Within r²SCAN+D3(BJ), mercury on the indium site (site 3 of 4) in In4Sn3O12 in P1 (1 in 8) is found to have a total magnetic moment per cell of 1 Bohr magnetons and a largest on-site spin moment of 0.239 Bohr magnetons.